First-principles data

According to PBE, Sc substituting for Y in a sheet of YCI (1 in 8) has a ΔE_sub of 0.47 eV.